| formula | case | functional | remark | Bader charge of the Zr atom [e] | net Bader charge of all ligands [e] | outward atomic displacement of Zr [Å] | minimum bond length of the Zr atom to the surface [Å] | no. of Zr-surface bonds left |
|---|---|---|---|---|---|---|---|---|
| fluorinated m-ZrO₂(1̄11), F areal density 18.0 × 10¹⁴ cm⁻² | top Zr atom (originally bonded to 6 F; already out on the surface, 6.4 Å from its lattice site) carrying 1 CO, rebuilt surface, 1.33 nm² simulation cell | r2SCAN+rVV10 | a state may be metastable; the surface has many rebuilt forms, and lower ones may exist; the surface is metastable, as it has a lower form | 2.82 | 0.07 | -0.20 | 2.02 | 3 |